low-density non-crystalline InGaZnO4 (mass density 5.24 g/cm³), 9 non-hydroxyl O atoms (those within 4 Å of the defect) at interstitial H (charge +1; as a hydroxyl; nearest metals Ga at 2.4 Å, Zn at 2.5 Å, Ga at 2.7 Å, Ga at 3.4 Å and Zn at 3.5 Å) by r²SCAN (remark: not checked against measurements; a learned potential made the glass; without the cell's charged background, about 0.2 eV higher per unit of positive charge) -> mean initial-state O 1s core-level shift (CLS) in binding energy vs. the same atoms without the defect 0.05 eV